{"formula": "ZnIr₂Ti₃", "sg": "P4/mmm", "xc": "DFT-r2SCAN", "shortest Ti–Ir distance [Å]": 2.67, "shortest Ti–Zn distance [Å]": 2.71}